| crystal | symmetry | theory | formation energy [eV atom⁻¹] | experimental value |
|---|---|---|---|---|
| Ta2CSe2 | No. 164 | r2SCAN | -0.9 | - |
| NbO(AsO4) | P21/c | r2SCAN | -2.1 | - |
| TlIn2F7 (thallium indium fluoride) | No. 44 | r2SCAN+rVV10 | -2.7 | - |
| Sm3IrIn5 intermetallic | No. 189 | r2SCAN | -0.7 | - |
| Gd16Bi2O27 (gadolinium bismuth oxide) | No. 12 | r2SCAN | -3.4 | - |
| Cs2RbBi2Ta3O12 | No. 11 | r2SCAN+rVV10 | -2.4 | - |
| K3Fe2Co10As36 | P-1 | r2SCAN | -0.3 | - |
| Fe3Ga4 | C2/m | r2SCAN | -0.1 | - |
| SrO2 (strontium oxide) | No. 142 | r2SCAN | -2.0 | SrO2 (I4/mmm): formation enthalpy = -630.9 kJ/mol, or -2.1798 eV/atom (298 K) |
| KCoO2 | R-3m | r2SCAN+U+rVV10 | -1.4 | - |
| YPt4Al | I4/mmm | r2SCAN | -1.1 | - |
| Ta3SbO9 | Pnma | r2SCAN | -2.7 | - |
| BaLa4As4S | No. 139 | r2SCAN+rVV10 | -1.9 | - |
| columbite TiO2 | - | r2SCAN+U+rVV10 | -3.3 | TiO2 (phase not stated): formation enthalpy = -912 kJ/mol (298 K) |
| Ta3O2 | P4/mmm | r2SCAN | -1.5 | - |
| CaMo3Se4 (calcium molybdenum selenide) | No. 2 | r2SCAN | -1.0 | - |
| BiScO4 | P2/c | r2SCAN+rVV10 | -2.2 | - |
| TaAl2B4 (tantalum aluminum boride) | No. 166 | r2SCAN | -0.3 | - |
| CuSc2Ti5O14 (copper scandium titanium oxide) | No. 2 | r2SCAN+U | -3.2 | - |
| LiSiB6 | R-3m | r2SCAN | -0.1 | - |
| CuIrTe2 (copper iridium telluride) | No. 160 | optB86b-vdW | 0.0 | - |
| Rb5AuSe2 (rubidium gold selenide) | No. 140 | r2SCAN+rVV10 | -1.0 | - |
| Cu(NO3)2 | Pbca | r2SCAN+U+rVV10 | -0.5 | Cu(NO3)2 (phase not stated): formation enthalpy = -302.9 kJ/mol (298 K) |
| Li2SrBi3TcO13 | P-3 | vdW-DF-cx | -1.5 | - |